PET-MAD corrected by r2SCAN, by classical dynamics at 300 K predicts that rutile SnO₂ (space group P4₂/mnm, No. 136) (temperature: 1200) has a linear expansion coefficient α at room temperature from MD with a DFT-corrected force field of 6.0 ppm/°C.

PET-OMat corrected by r2SCAN, by classical dynamics at 300 K gives MgVO₃ (space group Cmcm, No. 63) a linear expansion coefficient α at room temperature from MD with a DFT-corrected force field of 4.8 ppm/°C.